Simulation summary

| Formula | Case | Functional | Remark | ΔE_pot at 1.2 fs [eV] | ΔE_pot at 9.3 fs [eV] | ΔE_pot at 17.7 fs [eV] | ΔE_pot at 21.9 fs [eV] | ΔE_pot at 30.7 fs [eV] | ΔE_pot at 45 fs [eV] |
|---|---|---|---|---|---|---|---|---|---|
| reconstructed variant of F-bearing amorphous SiO2 | one impact of a neutral 5 eV O atom, perpendicular incidence, target point 0.1 Å from the highest Si, line 0.89 Å from F lying 0.8 Å above the top and 0.10 Å from Si lying 0.4 Å below the top, substrate at 0 K, depth zero at the host's highest atom and negative above it | r2SCAN molecular dynamics | the total energy wasn't well conserved; one trajectory, not a mean; a learned potential made the glass | -0.02 | 0.04 | 1.04 | 1.94 | 1.54 | 1.69 |